First-principles data

We ran DD-PBE0 on HSE06 geometries on a substitutional mercury impurity at the silicon site (Hg_{Si}) in 4H-silicon carbide (4H polytype, charge 0, spin 1, on the hexagonal site of Si, about Cs symmetry, nucleus: C with 3 Si at 1.84 to 1.86 Å and 1 Hg at 2.19 Å, 3.54 Å from the atom with the most spin, mean of 2 alike) and found that its carbon-13 contact hyperfine coupling is 13.5 MHz, its dipolar ¹³C hyperfine coupling constant T (A∥ = a_iso + 2T) is 16.1 MHz and its Voronoi atomic spin population ρ is 0.355 electrons.

We ran r²SCAN on HSE06 geometries on iron on a lattice site (Fe_{C}) in cubic diamond (carbon) (charge -1, spin 1/2, about C3v symmetry, nucleus: C with 3 C at 1.49 Å and 1 Fe at 1.75 Å, 1.75 Å from the atom with the most spin) (remark: in a test radical the isotropic part was over 25% off the all-electron value) and found that its carbon-13 contact hyperfine coupling is 7.36 MHz and its dipolar ¹³C hyperfine coupling constant T (A∥ = a_iso + 2T) is 20.7 MHz.

We ran r²SCAN on HSE06 geometries on Al on Zr's site next to C on O's site in monoclinic ZrO2 in P21/c (charge +2, spin 1/2, on the O site with 3 Zr at a mean 2.09 Å, about C1 symmetry, nucleus: C with 2 O at 1.34 to 1.38 Å, 1 Al at 1.94 Å and 1 Zr at 2.63 Å, part of the defect and with the most spin) (remark: in a test radical the isotropic part was over 25% off the all-electron value) and found that its carbon-13 contact hyperfine coupling is 101 MHz and its dipolar ¹³C hyperfine coupling constant T (A∥ = a_iso + 2T) is 55.3 MHz.

When C on O's site next to Mg on Al's site in α-Al2O3 in R-3c (charge 0, spin 1/2, about C1 symmetry, nucleus: C with 1 O at 1.57 Å and 3 Al at 1.94 to 2.05 Å, part of the defect and with the most spin) is calculated with PBEsol on HSE06 geometries, the carbon-13 contact hyperfine coupling is 51.1 MHz, the dipolar ¹³C hyperfine coupling constant T (A∥ = a_iso + 2T) is 67.5 MHz and the Voronoi atomic spin population ρ is 0.659 electrons.

We ran HSE06 on the lithium–carbon complex (Li_{Al}–C_{N}) in w-aluminum nitride (charge -2, spin 1/2, about C3v symmetry, nucleus: C with 3 Al at 1.89 Å and 1 Li at 2.21 Å, part of the defect and with the most spin) and found that its carbon-13 contact hyperfine coupling is 43.8 MHz, its dipolar ¹³C hyperfine coupling constant T (A∥ = a_iso + 2T) is 60.2 MHz, its Voronoi atomic spin population ρ is 0.695 electrons, its spin-up minus spin-down s occupation in the atom's PAW sphere is 0.018 electrons and its integrated p spin density inside the atomic PAW sphere is 0.336 electrons.

We ran HSE06 on the hafnium–carbon complex (Hf_{Si}–C_{Si}) in beta-silicon nitride (charge +1, spin 1/2, about C1 symmetry, nucleus: C with 3 N at 1.34 to 1.39 Å, part of the defect, 2.67 Å from the atom with the most spin) and found that its carbon-13 contact hyperfine coupling is 0.07 MHz, its dipolar ¹³C hyperfine coupling constant T (A∥ = a_iso + 2T) is 0.77 MHz and its Voronoi atomic spin population ρ is 0.000 electrons.

When C on N's site next to Mg on B's site in BN in F-43m (charge -1, spin 1/2, about C3v symmetry, nucleus: C with 3 B at 1.54 Å and 1 Mg at 1.88 Å, part of the defect and with the most spin) is calculated with r²SCAN on HSE06 geometries (remark: in a test radical the isotropic part was over 25% off the all-electron value), the carbon-13 contact hyperfine coupling is 121 MHz and the dipolar ¹³C hyperfine coupling constant T (A∥ = a_iso + 2T) is 72.6 MHz.